Computed values

In4SbPBi2 (space group I-4) by PBEsol -> mean atomic volume 34 Å^3/atom